Simulation summary

rev-vdW-DF2 predicts that NH2NH adsorbed on N/Ti-terminated TiN(100) has a minimum bond length from adsorbed-species nitrogen to surface titanium of 2.03 angstrom, a r<sub>max</sub>(N–H), adsorbate-internal bonds of 1.03 angstrom and an adsorbate N–N bond length of 1.45 angstrom.

HSE06 on r2SCAN geometries gives an O atom (bonded to 3 Ga and 1 Zn at 1.86 to 2.24 Å) in amorphous phase of In-Ga-Zn-O with 1:4:1 cation stoichiometry (defect-free quenched configuration #2) (remark: such values missed their lab check; a learned potential made the glass) a NQCC C_Q for ¹⁷O of 1.39 MHz.